DFT results

[PET-MAD-S 1.6 (machine-learned potential)] Y4Ag3Hg (space group P4/mmm): VRH shear modulus G = 28.06 GPa, Young's modulus (Voigt–Reuss–Hill average) = 73.60 GPa, elastic tensor component C11 = 93.11 GPa, elastic tensor component C12 = 50.54 GPa, elastic tensor component C13 = 51.28 GPa, elastic tensor component C33 = 93.21 GPa
[r2SCAN] C4 Cr1 Ti3 (space group R-3m): mean density of states in a window of roughly ±0.2 eV centred on EF = 0.316 states/eV per atom, spin polarization ratio near the Fermi energy = 51.56 %, maximum spin magnetic moment on a single atom = 1.883 μ_B
[r2SCAN] anti-ThCr2Si2-type La2BiO2: average volume per atom = 23.6 Å³ per atom
[QSGW] Ir1 Li1 O6 Si2 (space group R3): computed smallest valence-to-conduction band gap at the same k-point = 6.021 eV
[PET-OMat-S (machine-learned potential)] Ca1 Cl6 Mn1 (space group R-3): average volume per atom = 25.1 Å³ per atom
[r2SCAN] Fe1 S4 Zn3 (space group I-42m): computed band gap = 0.00 eV
[r2SCAN] Ba1 Fe1 La1 O6 Ta1 (space group Cm), same cell size and shape as BaLaFeBiO6: maximum spin magnetic moment on a single atom = 3.659 μ_B
[r2SCAN] Ca1 S4 W1 (space group I4_1/a): mass density = 3.987 g/cm^3, mean NN distance = 2.326 Å, cell parameter a = 6.231 Å, c = 15.11 Å, average S-site bond length (first coordination sphere) = 2.199 Å
[GAM] Mn2 Ta4 V1 W1 (space group P4/mmm), (001) plane strained biaxially by +2%: mean density of states in a window of roughly ±0.2 eV centred on EF = 0.746 states/eV per atom, strain energy Es = 14.65 meV per atom, mean in-plane stress σ∥ (positive = tensile) = 7.421 GPa
[PBEsol] bismuth indate (space group Pnma): E_f = -1.46 eV per atom
[SevenNet-l3i5 (machine-learned potential)] Al2 Ti1 W5 (space group P-4m2): incompressibility = 214 GPa
[evGW0@PBEsol] Al1 In1 S6 Zn3 (space group R3), same cell size and shape as Zn3InAlSe6: computed smallest valence-to-conduction band gap at the same k-point = 2.887 eV
[GFN1-xTB (tight binding)] zinc-blende SiGe, uniaxial strain ∥ [001]: -2.4%: strain energy Es = 3.177 meV per atom, uniaxial stress (tension positive) = -1.784 GPa
[LDA] ψ-Au3In2: mean density of states in a window of roughly ±0.2 eV centred on EF = 0.289 states/eV per atom
[PET-OMat-S (machine-learned potential)] Al4 Mn1 (space group I4/m): lowest q = 0 optical phonon frequency ν_opt (minus sign if imaginary) = 190.1 1/cm
[MACE-MPA-0 (machine-learned potential)] Au1 Pd9 Sn2 (space group P-3m1): E_f = -0.33 eV per atom
[N12] Mg4 S1 Se2 Te1 (space group Ama2): Poisson's ratio (Hill) = 0.340, longitudinal acoustic velocity (polycrystalline average) = 4.582 km/s, vt (polycrystal) = 2.257 km/s, Debye characteristic temperature from elastic data = 253.6 K
[r2SCAN] B1 C1 Ti4 (space group Imma): cell parameter a = 6.137 Å, b-axis length = 6.237 Å, c = 8.768 Å, mass density = 4.241 g/cm^3, mean NN distance = 2.127 Å, min. Ti–1NN distance = 2.118 Å
[r2SCAN] InGa3Al4N8 (space group P3m1), +0.75% uniaxial strain along [0001]: average volume per atom = 11.4 Å³ per atom
[r2SCAN] Al1 Cd3 In2 (space group Cmmm), (001) plane strained biaxially by -2.4%: mean density of states in a window of roughly ±0.2 eV centred on EF = 0.339 states/eV per atom, mean in-plane stress σ∥ (positive = tensile) = -2.013 GPa
[HSE06+D3] Hf2SnS5Se (space group P3m1), -1.5% biaxial strain in the (0001) plane: computed smallest valence-to-conduction band gap at the same k-point = 2.154 eV, hole effective mass (harmonic mean over directions) = 0.308 m_e, strain energy Es = 5.801 meV per atom, mean in-plane stress σ∥ (positive = tensile) = -2.603 GPa
[r2SCAN] CrB-type tantalum monoboride, (001) plane strained biaxially by -0.5%: longest Ta bond length in the first coordination shell = 2.545 Å, strain perpendicular to the (001) plane = 0.286 %
[HSE06+BSE] ScTlSe2O8 (space group P-3m1): reflectivity R(λ = 589 nm) = 10.46 %, 589 nm refractive index = 1.956
[PBEsol] Co2 Cu1 Pt1 (space group P4mm): incompressibility = 225 GPa